Simulation summary

Crystal, Space group, Method, Result
BaCaMo2O8, I-4m2, DFT (r2SCAN), effective hole mass parallel to the ab plane 2.8 mₑ; effective mass of holes in the c direction 3.9 mₑ
Ru2Sc2Zr, Cmmm, DFT (r2SCAN), unscreened Drude ħω_p 4.06 eV; smallest principal Drude plasma energy ħω_p 3.70 eV; lowest-energy plasmon 11.82 eV; −Re(ε)/Im(ε) at a wavelength of 633 nm 0.01; solar absorptance of an opaque sample 47 %; luminous transmittance of a 10 nm thick film 26 %
Li4O4Sn, Cmcm, r²SCAN + SOC, E_g (r2SCAN+SOC) 3.40 eV
Mo3O10Sr4, Immm, r²SCAN+U, shortest Mo–O distance 1.95 Å; shortest Sr–O distance 2.42 Å
I2KO8V, P21/c, r²SCAN shifted to the HSE06 gap, absorption threshold for vertical transitions at α = 1 μm⁻¹ 4.30 eV; calculated offset of the absorption onset above the band gap 0.10 eV; absorption threshold for vertical transitions at α = 10 μm⁻¹ 4.78 eV; α_dir(589 nm) 0.00 per μm; ideal solar conversion efficiency of a 0.5 micron thick PV cell without phonon-assisted absorption 0.0 %
MgO6PbSi2, C2/c, DFT (r2SCAN), ΔE(VB1–VB2) 0.28 eV
Sr2MgIrO6, I4/m, r²SCAN shifted to the HSE06 gap, static refractive index n(0) 2.47; high-frequency dielectric constant ε_∞ 6.10; 589 nm refractive index 3.22; long-wavelength birefringence 0.090; optical anisotropy Δn (589 nm) 0.393; absorption threshold for vertical transitions at α = 1 μm⁻¹ 2.09 eV
C13H10I2N2O, C2/c, r²SCAN+rVV10 shifted to the HSE06 gap, absorption threshold for vertical transitions at α = 1 μm⁻¹ 4.30 eV; calculated offset of the absorption onset above the band gap 0.11 eV; absorption threshold for vertical transitions at α = 10 μm⁻¹ 4.37 eV; α_dir(589 nm) 0.00 per μm; ideal solar conversion efficiency of a 0.5 micron thick PV cell without phonon-assisted absorption 0.0 %
AgBr6Cs2Pu, P-3m1, r²SCAN+rVV10 shifted to the HSE06 gap, refractive index at 589 nm (E ⊥ c) 1.81; RI at 589 nm (along c) 1.83
Al3HfZr12, P4/mmm, DFT (r2SCAN), interband part of Im ε(ω) at a photon energy of 0.5 eV 97; interband part of Im ε(ω) at a photon energy of 0.75 eV 70; interband part of Im ε(ω) at a photon energy of 1 eV 51; interband part of Im ε(ω) at a photon energy of 1.25 eV 42; interband part of Im ε(ω) at a photon energy of 1.5 eV 30; interband part of Im ε(ω) at a photon energy of 2 eV 22
K2ZnCl4 (potassium tetrachlorozincate), Pna21, hybrid DFT (HSE06), calculated E_g (direct) 5.96 eV; calculated E_g (with SOC) 5.96 eV
AuLa12Ni6, Im-3, DFT (r2SCAN), free-carrier plasma frequency 2.08 eV; r.m.s. Fermi speed 2.36 ×10⁵ m/s; electrical resistivity times electron MFP 29.2 ×10⁻¹⁶ Ω m²